Computed values

crystal, space group, functional, remark, effective mass of electrons [m_e]
TiRb2F4Cl2, #12, DFT (PBEsol), doubtful, 9.30
PbCd4S3Te2, #160, HISS+SOC, -, 0.25
Ge2HfO4, P42/mbc, DFT (r2SCAN), -, 0.65
BaSrPb2O6, Imm2, TPSS, -, 0.44
TlSe-type InKS2, -, TASK, doubtful, 0.42
Cs2SnCl4Br2, I4/mmm, DFT (PBEsol), -, 0.47
PbSi6C7, #119, mBJ, -, 0.36
AlGaSrTe4, #125, DFT (r2SCAN), -, 0.27
Mg2SiGePSb3, #1, HLE16, -, 0.12
AlGaB3N5, #160, TASK, -, 0.43
In3AsO4, #173, DFT (r2SCAN), -, 0.51
AgLu3O6, #10, DFT (PBEsol), -, 1.06